Calculated properties

r²SCAN gives HfZr2FeCu2Al3 [Amm2] a Hf 5d contribution to N(EF) in states per eV per Hf atom of 1.15, a Zr 4d contribution to N(EF) in states per eV per Zr atom of 1.10, a Fe 3d contribution to N(EF) in states per eV per Fe atom of 1.16, a Cu 3d contribution to N(EF) in states per eV per Cu atom of 0.19 and an Al 3p contribution to N(EF) in states per eV per Al atom of 0.37.

r²SCAN+rVV10 predicts that La6FeBi2 [No. 189] has a La 5d contribution to N(EF) in states per eV per La atom of 1.35, a La 4f contribution to N(EF) in states per eV per La atom of 0.14, a Fe 3d contribution to N(EF) in states per eV per Fe atom of 0.75, a Bi 6s contribution to N(EF) in states per eV per Bi atom of 0.030 and a Bi 6p contribution to N(EF) in states per eV per Bi atom of 0.20.